gaseous GaCl(PH3), name: chloro(phosphine)gallium / binary-encounter-Bethe (BEB) theory on G0W0 levels//ωB97X-D3(BJ) (remark: not checked against measurements) / 10 eV total electron ionisation (EI) cross-section 0.172 Å² / 12 eV total electron ionisation (EI) cross-section 1.01 Å² / 15 eV total electron ionisation (EI) cross-section 2.90 Å² / 20 eV total electron ionisation (EI) cross-section 6.03 Å² / 30 eV total electron ionisation (EI) cross-section 9.75 Å² / 50 eV total electron ionisation (EI) cross-section 12.2 Å²
gaseous C2H5, name: ethyl radical / binary-encounter-Bethe (BEB) theory on G0W0 levels//ωB97X-D3(BJ) (remark: not checked against measurements) / 10 eV total electron ionisation (EI) cross-section 0.129 Å² / 12 eV total electron ionisation (EI) cross-section 0.317 Å² / 15 eV total electron ionisation (EI) cross-section 0.760 Å² / 20 eV total electron ionisation (EI) cross-section 2.12 Å² / 30 eV total electron ionisation (EI) cross-section 4.19 Å² / 50 eV total electron ionisation (EI) cross-section 5.83 Å²